Simulation summary

[DFT (PBE)] Mg2Zn2TeSe3 (space group No. 42), (001) biaxial strain, ε_∥ = +1.5%, ε_⊥ = 0: orientationally averaged effective hole mass (harmonic average) = 0.342 m0, strain energy = 3.478 meV atom⁻¹, mean in-plane stress (negative in compression) = 1.422 GPa
[revPBE] CoAg (space group No. 187), ferromagnetic (10-10) planes stacked antiferromagnetically: calculated band-gap energy = 0.0 eV